First-principles data

Calculations on the (11$\bar{2}$0) face of NaNbO$_3$ in R3c (8.2 Å film) with DFT-LDA yield an electron affinity of 4.28 eV.

With DFT (PBE), we obtain for a sheet of TlI in Cmcm (4 layers) an electron affinity of 2.77 eV. Measurements on TlI (Cmcm) find an electron affinity of 3 eV (p-type).